First-principles data

Compound; Space group; Case; Functional; Remark; Ionisation energy [eV]; lab value
MgZnTe2 (11-20); R3m, No. 160; 6.6 Å film; PW91; -; 5.46; -
Sb4S3Te3; C2/m, No. 12; 2D form, 1 layer; PBE+D3(BJ); -; 5.20; -
CdCl2; R-3m, No. 166; 2D form, 2 layers; r2SCAN+D3(BJ); -; 8.35; -
Cd2SeTe (11-20); P3m1, No. 156; 6.8 Å film; MS2; -; 5.76; -
Pb2TeS (11-20); R-3m, No. 166; 4.4 Å film; PBE; -; 4.85; -
TiSnO4; -; (010)-oriented film, about 10 Å thick ({110} on the underlying tetragonal axes); revPBE; -; 6.98; -
half-Heusler HfNiSi (110); -; 8.1 Å film; PBEsol; -; 4.04; -
SnGe3 (11-20); P3m1, No. 156; 4.2 Å film, hydrogen-capped; PBEsol; -; 5.34; -
GaAl2P2As; Imm2; (100) surface, 11.7 Å film; HSE06@PBE; -; 5.90; -
ScGaAlN3; P3m1; (11-20) surface, 4.8 Å film; r2SCAN; -; 4.59; -
Ba2OS (11-20); P3m1, No. 156; 4.6 Å film; PBE; -; 3.78; -
Cd2SSe (11-20); R3m, No. 160; 6.3 Å film; PBE+D4; -; 5.70; -
LiAgF2 (100); Pmn21, No. 31; 9.4 Å film; HSEsol; -; 7.39; -
herzenbergite (SnS); -; 2D form, 1 layer; LDA; -; 4.88; SnS (Pnma): ionisation energy 4.71 eV (single crystal, 300 K, XPS)
scheelite-type YVO4 (001); I41/a, No. 88; 5.7 Å film; revPBE; -; 7.06; -
Ba2YNbO6; Fm-3m; (110) surface, 6.0 Å film; r2SCAN+rVV10; -; 5.23; -
Al2O3; -; (100)-oriented film, about 12 Å thick, with Ga for the outermost Al; PBEsol; -; 7.18; -
GaSb (110); -; 8.8 Å film; HSE03; -; 4.81; ionisation energy 4.79 eV (single crystal, (110) face, 1x1 surface)
Bi3SbTe6; -; neutral Te vacancy (site 5 of 6) in a sheet, 20-atom cell; HSE03; doubtful; 4.83; -
Ga2AlSbAs2 (010); Imm2, No. 44; 8.3 Å film; PBE+D3(BJ); -; 4.76; -
Bi2Se2Te; -; neutral vacant tellurium site in a sheet, 35-atom cell; PBE; -; 5.11; -
Cd2ZnS2Se (010); Cm, No. 8; 8.0 Å film; HSE06@PBE; -; 6.49; -
BN; P-6m2, No. 187; 2D form, 4 layers; HSE06@PBE; doubtful; 6.68; -
rutile SnO2 (001); -; 8.0 Å film; PBEsol; -; 6.46; SnO2 (P42/mnm): ionisation energy 8.6 eV
CdI2-type SnSe2; -; 2D form, 1 layer; PBE0@PBE; -; 6.81; -
CuSbS2; Pnma; (100) surface, 9.0 Å film; PBE+D3(BJ); -; 5.05; CuSbS2 (Pnma): ionisation energy 4.98 eV (surface cleaned in vacuo, no thermal treatment, Sb- and S-rich surface, XPS)
alpha-cristobalite SiO2; P41212; (100) surface, 7.6 Å film; PBE; -; 7.99; SiO2 (amorphous): ionisation energy 9.4 eV
ScAlN2 (11-20); P3m1, No. 156; 6.7 Å film; LDA; -; 4.52; -
SnGePI; Pmn21, No. 31; 2D form, 2 layers; HSE06@PBE; doubtful: the k-points may have missed a band edge, or a crossing of bands; 5.40; -
Sn2PtS2Se4; Cm, No. 8; 2D form, 2 layers; PBE+D3(BJ); doubtful; 5.64; -
ZnSiO3 (100); C2/m, No. 12; 17.8 Å film; PBE; -; 6.27; -
Li4AlTaO6; Amm2; (010) surface, 15.5 Å film; vdW-DF-C09; -; 5.17; -